First-principles data

At the TASK level, Al substituting for In, with H added, near the a-HfO2/a-In3GaZn2O8 interface (1.5 Å into the amorphous In3GaZn2O8 from interface 1) (remark: one site in one model; one charge is only metastable; the glass itself may hold the carrier; the passivant doesn't stay bonded at the defect; includes a wider rearrangement of the stack; its depth differs with its charge; the same calculation in HSE06 missed its lab check) shows a thermodynamic transition level ε(+3/+1) relative to the valence band maximum of amorphous In3GaZn2O8 of -0.80 eV.

At the RPBE level, a single silicon adatom on the silicon-terminated (010) face of CrB-structured ZrSi (ideal cut, lowest-energy termination) (remark: not checked against measurements) shows an effective formation energy at 300 °C relative to the stoichiometric bulk crystal of 0.46 eV.

According to harmonic transition-state theory on rev-vdW-DF2, the reaction Mo(CH2CHCH2)Cp(CO)2* + O* → Mo(CH2CHCH2)(CO)2* + cyclo[CH(O)CHCHCHCH]* on Mo(110) (remark: this method missed its lab check on barriers; the saddle is only one stage's, and another may be higher; DFT didn't follow the whole path) has a common logarithm of the rate constant of the forward reaction in s⁻¹ per site, at 200 °C and unit coverages of -23.9, a common logarithm of the rate constant of the forward reaction in s⁻¹ per site, at 300 °C and unit coverages of -17.5, a common logarithm of the rate constant of the forward reaction in s⁻¹ per site, at 400 °C and unit coverages of -13.0 and a 300 °C reverse rate constant per site at unit coverages, log10(k/s⁻¹) of -8.0.

According to PBEsol ΔSCF on r²SCAN+rVV10 geometries, a Ru atom (bonded to 7 C, and to 2 Al and 2 Ru of the surface) of intact adsorbed Ru(EtCp)2 on bare RuAl(110) (coverage 1.00 per nm²) (remark: not checked against measurements; partly dissociated, with a bond stretched by over 18%; at best metastable, as a reacted form is lower; less sure for a transition metal in a compound) has a core-level Ru 3d5/2 binding-energy shift (relative to Ru bonded to 10 C in gaseous Ru(EtCp)2, after adding the adsorbate-free surface's work function) of -0.99 eV.

At the HSE06 on r²SCAN geometries level, a Zn atom (neighbours O at 1.97, 1.99, 2.00 and 2.02 Å; nearest metal Zn at 2.80 Å; 4.6 Å from the defect) at an O vacancy (charge +1; the missing O was bonded to 1 Ga and 2 Zn; nearest metals Ga at 1.7 Å, Zn at 1.9 Å, Zn at 2.8 Å, Ga at 3.3 Å and Zn at 3.4 Å) in amorphous In-Ga-Zn oxide (In:Ga:Zn = 1:1:4) (remark: a learned potential made the glass; this form is never the stable one in HSE06) shows a s contribution to the local spin moment in the PAW sphere of 0.001 electrons, a p contribution to the atom's net spin in its projector augmented-wave (PAW) sphere of 0.001 electrons and a local d spin magnetization in the PAW sphere of 0.000 electrons.

At the ωB97M-V//r²SCAN+rVV10 level, Al(iBu)3 adsorbed on hydroxylated α-Al2O3(0001), with 15.3 bridging OH per nm² (coverage 0.73 per nm², intact) (remark: not checked against measurements) shows a ΔE_ads (negative means binding) of -1.93 eV.

At the LAK on r²SCAN geometries level, a Ga atom (neighbours O at 1.88, 1.92, 1.93, 1.96 and 2.04 Å; nearest metal Ga at 2.87 Å; 5.18 Å from the defect) at interstitial H (charge 0; as a hydroxyl; nearest metals Ga at 2.1 Å, Ga at 2.4 Å, In at 2.7 Å, Ga at 2.7 Å and Ga at 3.3 Å) in amorphous In-Ga oxide (In:Ga = 1:5) (remark: not checked against measurements; a learned potential made the glass; the isotropic part lacks core polarization; this form is never the stable one in HSE06) shows an isotropic component of the ⁶⁹Ga hyperfine coupling tensor of 82.1 MHz, a principal hyperfine parameter Aii(⁶⁹Ga), smallest by absolute value of 78.8 MHz, a principal ⁶⁹Ga hyperfine coupling constant of intermediate magnitude of 79.1 MHz and a largest-magnitude principal component of the gallium-69 hyperfine interaction of 88.3 MHz.

According to ωB97X-D3(BJ), gaseous Mo(NtBu)(NH2) (name: amido(tert-butylimido)molybdenum) has a shortest distance from the central molybdenum atom to a ligand nitrogen atom of 1.726 angstrom, a longest Mo–N distance from the central atom to a ligand of 1.992 angstrom and a N–Mo–N angle of 142 °.

At the HSE06 on r²SCAN+rVV10 geometries level, α-PbO2-structured TiO2 with 1 Ga_Ti and 1 Sb_Ti substitutions in 8 formula units (lowest arrangement found, stress-free) (remark: the same calculation in r2SCAN+rVV10 missed its lab check; these methods wrongly put other TiO2 phases below rutile; the α-PbO2-type cell's phonons weren't tested) shows a ΔE vs. rutile of 5.3 meV per formula unit.

At the LC-ωPBE-D3(BJ)/SMD//B3LYP-D4 level, HF2⁻-mediated In–N bond scission in the InN model cluster In(OH)F(H2O)-NHIn(OH)2(H2O) in water (3 further explicit waters, etchant at 1 mol/L, a path on which the metal first binds the new group) (remark: this method missed its lab check; includes the metal's uptake of water; the metal may hold too few waters; forms with a further bridge, which can be much lower, were left out) shows a free energy of the product complex with respect to the isolated reactants at 25 °C of -40.1 kJ/mol.

At the a collision-limit estimate on CCSD(T)//PBE0-D3(BJ) level, the gas-phase reaction BMe2(OSiH3) → BMe2 + OSiH3 (remark: not checked against measurements) shows a log10 of an upper bound on the high-pressure rate constant in s⁻¹ at 200 °C of -50.5, a log10 of an upper bound on the high-pressure rate constant in s⁻¹ at 300 °C of -38.4 and a log10 of an upper bound on the high-pressure rate constant in s⁻¹ at 400 °C of -29.8.

According to rev-vdW-DF2, splitting of CHCCHC* into co-products CCHC* and CH* on the (111) face of nickel (remark: this method missed its lab check) has an activation energy (Ea) relative to the adsorbed reactant state of 1.27 eV.

According to r²SCAN+rVV10, the 180° domain wall on the (11-20) plane in wurtzite InN (the armchair inversion boundary, at -2% biaxial strain across the polar axis) (remark: not checked against measurements; one structure has almost no gap) has a domain wall energy per unit area of 295.8 mJ/m² and an Ea for one-step motion of the whole domain wall, per unit area of 258.7 mJ/m².

At the RPBE//rev-vdW-DF2 level, the dissociation of Rh(CH3CH(CH2)CH3)F3* into RhF3* and CH3CH(CH2)CH3* on Al/Rh-terminated RhAl(110) (remark: an earlier saddle may be higher) shows an activation energy (Ea) relative to the adsorbed reactant state of 1.13 eV.

According to r2SCAN meta-GGA, H_i in a-In-Zn-O (In:Zn = 1:2) (charge -1, as a hydroxyl whose O is bonded to Zn at 1.94 Å, In at 2.33 Å, In at 2.47 Å, with the next O 1.74 Å from H) (remark: a learned potential made the glass; this method's wavenumbers just missed their lab check) has a harmonic O-H stretching frequency of 3418 cm⁻¹, a R_O-H of 0.976 angstrom and a net atomic charge of H from Bader analysis of 0.58 e.

At the HSE06 (relaxed in HSE06) level, an interstitial H2O (molecular or as 2 OH) in a-In-Ga-Zn-O with In:Ga:Zn = 3:2:1 (mean over sites beside voids) (remark: a learned potential made the glass; not checked against measurements, and a related check on crystals missed) shows an energy of the hydroxyl pair with respect to the undissociated molecule of -0.51 eV.

At the binary-encounter-Bethe (BEB) theory on Hartree-Fock orbitals with an ωB97M-V threshold level, gaseous InF(NH2) (name: amidofluoroindium) (remark: not checked against measurements) shows a σ_max (total electron-impact ionization) of 7.27 Å² and an energy of the electron-impact ionisation cross-section maximum of 92 eV.

At the PBEsol on HSE06 geometries level, the C vacancy neighboring B on the C site (V_C–B_C) in 4H-silicon carbide (4H polytype, charge 0, spin 1/2, on the quasi-cubic site of C and the quasi-cubic site of C, about C1 symmetry, nucleus: Si with 3 C at 1.86 to 1.92 Å, 3.01 Å from the atom with the most spin) (remark: rough, as it's sensitive to the k-mesh; the isotropic part lacks core polarization) shows an isotropic part of the ²⁹Si hyperfine tensor of -49.1 MHz and an anisotropic HF interaction constant b for ²⁹Si (defined by A∥ = a + 2b) of -8.67 MHz.

At the B2GP-PLYP-D3(BJ)//ωB97X-D3(BJ) level, the reaction YCl2(NCO)(g) + e⁻ → YCl2⁺(g) + NCO(g) + 2e⁻ (remark: not checked against measurements) shows a thermodynamic threshold (T = 0 K) of 12.01 eV.

According to ωB97M-V/SMD//B3LYP-D4, the aqueous cleavage of the Si-N bond of Si(NHSiH3)2F-NHSiH3 (a cluster model of silicon nitride) by water (helped by NH4⁺) (3 further explicit waters, etchant at 1 mol/L, associative path) (remark: this method missed its lab check) has an electronic energy of the entrance-channel complex relative to the separated-reactant asymptote of -31.7 kJ/mol, an electronic energy of the first saddle point (Si–O bond formation) measured from the separated reactants of -14.0 kJ/mol, an electronic energy change from the separated reactants to the first intermediate (adduct) of -28.7 kJ/mol, an electronic energy of the second saddle point (H transfer) relative to the separated-reactant asymptote of 9.8 kJ/mol, an electronic energy of the second reaction intermediate (adduct) measured from the reactants at infinite separation of -7.2 kJ/mol and an Eel(INT3, adduct) − Eel(separated reactants) of -1.8 kJ/mol.

At the LAK + Boltzmann transport level, P-3m1 Pt2Al3(01-12) with one adsorbed Cl atom per cell (151 Å² surface cell) (remark: the same calculation in r2SCAN missed its lab check on pure metals) shows a complement of the specularity parameter, 1 - p (0 for specular scattering) of 0.559, a thickness-normalized surface resistivity contribution, Δρ·t per surface, thick film, current-direction average of 16.30 μΩ cm nm, a (ρ − ρ_bulk)·d per surface of a thick film, current parallel to [2-1-10] of 4.13 μΩ cm nm, a (ρ − ρ_bulk)·d per surface of a thick film, current parallel to [01-1-1] of 28.57 μΩ cm nm, a non-specular (diffuse) scattering cross section per defect of 5.3 Å² and a rise in ρd above the clean-surface value, normalised to one defect per nm² of 1.54 μΩ cm nm.

At the r²SCAN+rVV10 level, the reaction O-H* + HfI4 → O-HfI3* + HI at a full inhibitor layer of (dimethylamino)trimethylsilane (bound by SiMe3(NMe2) + H* → SiC3H9* + C2H7N; 2.8 per nm²), less one molecule per cell, on amorphous SiO2 with 4.1 OH per nm² (1.45 nm² cell) (remark: one patch of a glass that a learned potential made; the slab has a lower form) shows a Bader net atomic charge of the reacting O at the saddle point of -1.46 e, a Bader net atomic charge of the reacting H at the saddle point of 0.28 e, a Bader net atomic charge of the reacting Hf at the saddle point of 2.22 e and a Bader net atomic charge of the reacting I at the saddle point of -0.28 e.

According to optB88-vdW//rev-vdW-DF2, the reaction Ni(iPr-amd)* + H* → Ni* + HiPr-amd* on Si-terminated NiSi2(111) (HiPr-amd: N,N'-diisopropylacetamidine, iPr-amd: N,N'-diisopropylacetamidinate) (remark: this method puts whole depositions too far uphill) has a ΔrE for separately adsorbed species of 0.73 eV.

At the HSE06-D3(BJ)//r²SCAN+rVV10 with a CCSD(T) cluster correction level, the reaction Br* + H* → HBr(g) (recombinative desorption) at two bonded surface atoms (Ge-Br and Ge-H) on hydrogen-passivated silicon (110) surface outside the reaction site (1.25 nm² cell) (remark: r2SCAN+rVV10 missed its lab check on barriers) shows an activation energy Ea of 2.19 eV, a reverse barrier from the adsorbed products of 0.11 eV and an overall kinetic barrier for reaction and desorption (largest cumulative climb between any state and a later one) of 2.42 eV.